Simulation summary

transition-state theory on optB88-vdW//r²SCAN+rVV10 (no better than guessing on published processes) predicts that the initial uptake of tricarbonyl(cycloheptatriene)molybdenum after the inhibitor aniline (100 Pa; a layer with a one-molecule gap in each cell wherever it stays) on pair of bare Mo(110) and, as its reference, amorphous SiO₂ with 4.1 OH/nm² (precursor gas at 10 Pa) (remark: r2SCAN+rVV10 missed its lab check on sticking probabilities; first steps on ideal surfaces, not a film's selectivity; one patch of a glass that a learned potential made; the limits are for a further step that takes 1 s or no time; the slab has a lower form; this approach missed its lab check on selectivity; uptake on Mo(110) may be too high; uptake on SiO2 may be too low) has a lower bound on the uptake rate on Mo(110) relative to that on SiO₂ at 150 °C, as log10 of 0.0, a lower bound on the uptake rate on Mo(110) relative to that on SiO₂ at 250 °C, as log10 of 2.8, a lower bound on the uptake rate on Mo(110) relative to that on SiO₂ at 350 °C, as log10 of 3.2, an upper estimate of log10 of the uptake rate on Mo(110) relative to SiO₂ at 150 °C of 3.7, an upper estimate of log10 of the uptake rate on Mo(110) relative to SiO₂ at 250 °C of 6.5 and an upper estimate of log10 of the uptake rate on Mo(110) relative to SiO₂ at 350 °C of 8.3.